Compound, Theory, ΔH_diss(298 K) of the bond [kJ/mol]
gas-phase reaction GeF2 → GeF + F, r²SCAN-D4//PBE0-D3(BJ), 550.4